Calculated properties

When the fourth transition state in the aqueous cleavage of the Ge-O bond of Ge(OGeH3)(OH)2-OGeH3 (a cluster model of GeO2) by water (3 further explicit waters, in pure water, associative path; at this point: Ge-O breaks) is calculated with ωB97M-V/SMD//B3LYP-D4, the Wiberg bond order between the central Ge and the leaving O is 0.19, the intrinsic atomic orbital partial charge on the central germanium atom is 1.73 e and the IAO partial charge of the leaving oxygen atom is -0.83 e.

We ran ωB97M-V/SMD//B3LYP-D4 on the intermediate in the aqueous cleavage of the Ge-O bond of Ge(OH)3-OSiH3 (a cluster model of SiGe's oxide) by H2O2 (keeping its O-O bond) (3 further explicit waters, etchant at 1 mol/L, associative path; at this point: adduct) and found that its Wiberg bond order between the central Ge and the leaving O is 0.60, its intrinsic atomic orbital partial charge on the central germanium atom is 1.72 e and its IAO partial charge of the leaving oxygen atom is -1.01 e.